Computed values

crystal, symmetry, system, method, remark, result
tantalum niobium carbide (Ta3NbC4), "Pmmm, orthorhombic", -, LDA, -, mean density of states in a window of roughly ±0.2 eV centred on EF 0.321 states/eV per atom
PdSn4, Ccce, -, PBE, doubtful, mean density of states in a window of roughly ±0.2 eV centred on EF 0.334 states/eV per atom
TaNbCr2Al2C2, "P3m1, trigonal", -, PBE, -, mean density of states in a window of roughly ±0.2 eV centred on EF 0.518 states/eV per atom
rock-salt scandium nitride, "Fm-3m, cubic", in the unit cell of HfN, PBEsol, -, mean density of states in a window of roughly ±0.2 eV centred on EF 0.026 states/eV per atom; shear modulus (VRH average) 157.3 GPa; isotropic Young's modulus in the Voigt–Reuss–Hill (VRH) scheme 370.6 GPa; C11 382.4 GPa; C12 96.77 GPa; C44 167.7 GPa